Task: estimate the rev-vdW-DF2 result for trigonal BaIrRhO6 (#149) (remark: doubtful: it includes the strain energy of another functional's geometry).
Answer: formation enthalpy -1.4 eV/atom

Task: estimate the HSE06 result for Ag2B2TeS2Se (C2).
Answer: calculated minimum direct band gap 2.303 eV

Q: What does PBEsol give for trigonal BaGaPO (#156)?
A: The C13 is 45.30 GPa, the C33 is 95.95 GPa, the C44 is 33.32 GPa, the isotropic Poisson ratio (VRH) is 0.298, the aggregate compressional wave velocity VP is 4.696 km s⁻¹ and the transverse acoustic velocity vT in polycrystalline form is 2.517 km s⁻¹.

Q: What does PET-OMAD-S (machine-learned potential) give for BaAg2Si2 (I4/mmm)?
A: The average volume per atom is 21 Å3/atom.

Q: What does r2SCAN+rVV10 give for monoclinic Cd2HfO4 (#12) (+2.25% biaxial strain in (001), no Poisson relaxation)?
A: The energy relative to the unstrained structure is 9.758 meV atom⁻¹ and the direction-averaged in-plane stress σip (positive for tension) is 4.985 GPa.

Q: What does r2SCAN+D3(BJ) give for tetragonal KGaGeS4 (#82) (with the lattice vectors of KGaSnS4) (remark: without LO-TO splitting)?
A: The maximum zone-center phonon frequency (no LO-TO splitting) is 377 cm⁻¹.

Q: What does rev-vdW-DF2 give for cubic Mn2CoAl (#216) ((110) in-plane biaxial strain of +3%)?
A: The maximum site-projected spin moment is 3.128 Bohr magnetons.

Q: What does mBEEF give for rhombohedral Co4P4SeS3 (#146) ((10-10) in-plane biaxial strain of -1.2%)?
A: The calculated minimum direct band gap is 1.783 eV.